r2SCAN+rVV10 gives Hf3Sn (P6_3/mmc) a density of states within about 0.2 eV of the Fermi energy of 0.691 states/eV per atom.

DFT (LDA) gives ordered Hf3Al0.5Ga0.5 (P-6m2) a density of states within about 0.2 eV of the Fermi energy of 0.797 states/eV per atom.

hybrid DFT (HSE06) gives Mg4Li3Ge (R-3m) a density of states within about 0.2 eV of the Fermi energy of 0.272 states/eV per atom.

LDA (VWN) predicts that LaSiBi2 (P4/mmm) (remark: doubtful) has a density of states within about 0.2 eV of the Fermi energy of 0.691 states/eV per atom and a Fermi-surface average of vF of 6.271 10⁵ m/s.

DFT (LDA) predicts that Ru5Ni (Cmmm) has a density of states within about 0.2 eV of the Fermi energy of 0.997 states/eV per atom.

BEEF-vdW gives Co3AgSn3 (Cm) a density of states within about 0.2 eV of the Fermi energy of 0.966 states/eV per atom, a spin polarization ratio near the Fermi energy of -28.98 % and a maximum atom-resolved spin moment of 0.937 μB.

GW (G0W0 from PBEsol) predicts that AlB2 (P6/mmm) has a density of states within about 0.2 eV of the Fermi energy of 0.118 states/eV per atom.

DFT (r2SCAN) predicts that PtCu3 (P4/nmm) ((001)-plane biaxial strain: -1.2%) has a density of states within about 0.2 eV of the Fermi energy of 0.475 states/eV per atom and a mean in-plane stress σ∥ (positive = tensile) of -1.423 GPa.

OFR2 gives NbSn2SSe5 (P3m1) (under an applied pressure of 3 GPa) a density of states within about 0.2 eV of the Fermi energy of 0.264 states/eV per atom.

DFT (r2SCAN) gives Ca2RhAlO6 (C2/m) a density of states within about 0.2 eV of the Fermi energy of 0.312 states/eV per atom, a spin polarization ratio near the Fermi energy of -92.62 % and a maximum atom-resolved spin moment of 0.999 μB.

DFT (PBEsol) gives Al4NbGa3 (I4/mmm) (fixed Zr4NbGa3 cell) a density of states within about 0.2 eV of the Fermi energy of 0.524 states/eV per atom.

vdW-DF3-opt2 gives TiNbRu3Al3 (Pmm2) a density of states within about 0.2 eV of the Fermi energy of 0.737 states/eV per atom.

DFT (r2SCAN) predicts that Co3Ga2In2 (R-3m) has a density of states within about 0.2 eV of the Fermi energy of 0.839 states/eV per atom.

vdW-DF-cx gives Pt7In3 (C2/m) a density of states within about 0.2 eV of the Fermi energy of 0.551 states/eV per atom.

hybrid DFT (HSE06) predicts that Sr2Mn4Si3Ge (Amm2) has a density of states within about 0.2 eV of the Fermi energy of 0.378 states/eV per atom, a spin polarization ratio near the Fermi energy of 5.00 % and a maximum atom-resolved spin moment of 3.636 μB.

SCAN gives Ni3Ag (Pm-3m) (remark: doubtful) a density of states within about 0.2 eV of the Fermi energy of 1.020 states/eV per atom and a Fermi-surface average of vF of 3.165 10⁵ m/s.

PBEsol+D3(BJ) gives LiAu2F6 (P321) (fixed LiCu2F6 cell) a density of states within about 0.2 eV of the Fermi energy of 0.386 states/eV per atom.

DFT (LDA) gives RuPt3 (P4/nmm) (at 10 GPa) a density of states within about 0.2 eV of the Fermi energy of 1.255 states/eV per atom.

rSCAN gives GaAl4N2Sb3 (R3m) a density of states within about 0.2 eV of the Fermi energy of 0.158 states/eV per atom.

DFT (PBEsol) predicts that PtRu8 (I4/mmm) has a density of states within about 0.2 eV of the Fermi energy of 1.039 states/eV per atom.

vdW-DF-C09 gives Ni6NAsBi2 (Fm-3m) a density of states within about 0.2 eV of the Fermi energy of 0.474 states/eV per atom.

MS0 predicts that HfTa2WC3 (R3m) has a density of states within about 0.2 eV of the Fermi energy of 0.305 states/eV per atom.

optB86b-vdW gives Ni2Se3 (R-3) (-0.5% biaxial strain in the (0001) plane) a density of states within about 0.2 eV of the Fermi energy of 0.607 states/eV per atom.

EV93 predicts that V3CP (Cmcm) ((001)-plane biaxial strain: -0.5%) has a density of states within about 0.2 eV of the Fermi energy of 0.736 states/eV per atom.